Compound, Space group, Case, Theory, Result, expt.
Ba2SrSb2, P-3m1, -, SevenNet-0 (machine-learned potential), "C44 9.53 GPa; Poisson's ratio (Voigt–Reuss–Hill average) 0.380; speed of sound (longitudinal, polycrystalline) 2.625 km/s; shear sound speed (polycrystalline) 1.154 km/s; Debye temperature from elastic wave velocities 109.9 K", -
Ni11PtFe2Mn2, "P2/m, #10", -, PBEsol, electronic DOS in a window of about ±0.4 eV centered on the Fermi energy 0.885 states/eV per atom; spin polarization ratio near the Fermi energy -15.88 %; largest on-site spin moment 3.248 Bohr magnetons, -
wurtzite InN, P63mc, "Nb substituting for In, 1 in 18", r²SCAN+D3(BJ)-ATM, ΔE_sub -1.26 eV, -
Lu2BiO2, I4/mmm, "(101) surface, 3.6 Å film", HSEsol, calculated energy gap 0.00 eV, "bulk Lu2BiO2 (ThCr2Si2 type, I4/mmm): band gap = 0 eV (a metal, no gap)"